formula & space group & method & result \\
\hline
Sr$_5$Ca$_3$Mn$_7$FeO$_{24}$ & Cm, monoclinic & r2SCAN+U & mean net atomic charge of Sr from Bader analysis 1.61 e; mean net atomic charge of Ca from Bader analysis 1.63 e; mean net atomic charge of Mn from Bader analysis 2.02 e; mean net atomic charge of Fe from Bader analysis 1.97 e; mean net atomic charge of O from Bader analysis -1.21 e \\
PdPtAu intermetallic & P3m1, trigonal & DFT (r2SCAN) & mean net atomic charge of Pd from Bader analysis 0.09 e; mean net atomic charge of Pt from Bader analysis -0.08 e; mean net atomic charge of Au from Bader analysis 0.00 e \\